{"compound": "SrBi2O6", "space_group": "P-31m", "system": "Hf substituting for Bi, 1 in 6", "method": "r2SCAN", "remark": "doubtful", "average distance from the dopant site to its 6 nearest neighbors [Å]": 2.091}
{"compound": "Pd₄Fe₇PtCo₄Ni₄", "space_group": "I4mm", "method": "EAM (force field)", "Voigt–Reuss–Hill shear modulus [GPa]": 51.24, "modulus of elasticity (Hill average) [GPa]": 139.9, "maximum phonon frequency at Γ (simulation cell) [cm-1]": 318.2, "E_mix (ref. PdFe₂CoNi and PdPt₂CoNi, both P4mm) [meV/atom]": -7.047, "Poisson's ratio (Voigt–Reuss–Hill average)": 0.365, "polycrystalline longitudinal sound velocity [km s⁻¹]": 4.876}
{"compound": "Al₆P₅Sb", "space_group": "P3m1", "method": "HSE06", "theoretical widest gap in the density of states around E_F [eV]": 0.495, "theoretical energy of the lowest unoccupied state relative to the highest occupied state [eV]": 0.495}
{"compound": "FeRh₂Al₃", "space_group": "P4/mmm", "system": "(110) face, t_film = 6.2 Å", "method": "r2SCAN", "remark": "doubtful: it includes the strain energy of another functional's geometry", "specific surface energy [J m⁻²]": 2.0}
{"compound": "Rb4Au2SbBi", "space_group": "Amm2", "system": "Cd substituting for Au, 1 in 8", "method": "PBEsol", "remark": "doubtful", "total spin magnetic moment of the cell [μB]": 0.250, "maximum local spin moment [μB]": 0.025}
{"compound": "MnF2", "space_group": "Pbcn", "method": "PBEsol", "maximum local spin moment [μB]": 4.277, "lab value": "MnF2 (rutile, P42/mnm): ordered moment 5 μB (for Mn)"}
{"compound": "Mn₂RhGa", "space_group": "F4̄3m", "system": "neutral Ga-on-Mn antisite defect (next to 4 Mn and 4 Rh), simulation box of 32 atoms", "method": "PBEsol+DMFT", "remark": "not the ground state", "highest long-lived on-site d-electron moment in the paramagnetic (PM) phase [μB]": 3.489, "largest unscreened (instantaneous) d-shell local moment [μB]": 3.670}
{"compound": "PbSnO3", "space_group": "R-3", "system": "Sb substituting for Sn, 1 in 8", "method": "HSE06", "remark": "doubtful: it includes the strain energy of another functional's geometry", "substitution energy E_sub [eV]": 2.5}
{"compound": "TiCu₂Al₃", "space_group": "Pm", "system": "neutral Cu vacancy defect (9-fold site), simulation box of 24 atoms", "method": "PBEsol", "electronic DOS in a window of about ±0.4 eV centered on the Fermi energy [states/eV per atom]": 0.467}
{"compound": "Y₂Cu₂O₅", "space_group": "C2/m", "system": "(100) face, t_film = 17.2 Å", "method": "PBEsol", "work function [eV]": 5.0}
{"compound": "Ge₄SSeTe₂", "space_group": "R3m", "system": "neutral Ge-on-Se antisite defect, 32-atom host supercell, chemical potentials taken from the elemental phases", "method": "MS1", "remark": "doubtful: it includes the strain energy of another functional's geometry", "defect formation enthalpy ΔH_f [eV]": 1.3}
{"compound": "PbO", "space_group": "Pnma", "system": "nanosheet, 2-layer slab", "method": "r²SCAN+rVV10", "hole effective mass (harmonic mean over directions) [m_0]": 2.474}
{"compound": "Mg₄Zn₃O₇", "space_group": "R3", "system": "neutral Zn vacancy defect, 28-atom host supercell, chemical potentials taken from the elemental phases", "method": "r2SCAN", "defect formation enthalpy ΔH_f [eV]": 5.1}
{"compound": "BaPtGe3", "space_group": "I4mm", "system": "(100) surface, 6.8 Å film", "method": "r2SCAN", "nearest-neighbor distance averaged over all atoms [Å]": 2.679, "height difference between the highest and lowest nuclei in the film [Å]": 4.753, "closest atom–atom distance [Å]": 2.444}
{"compound": "ThNiPb", "space_group": "F-43m", "method": "r²SCAN+rVV10", "atomic volume [Å³ per atom]": 24}
{"compound": "RhPt", "space_group": "P4/nmm", "system": "(001) face, t_film = 7.7 Å", "method": "OFR2", "electronic DOS in a window of about ±0.2 eV centered on the Fermi energy [states/eV per atom]": 1.245}